Simulation summary

When ordered ScCl1.5Br1.5 [No. 146] is calculated with vdW-DF-cx, the average volume per atom is 26.5 Å^3/atom.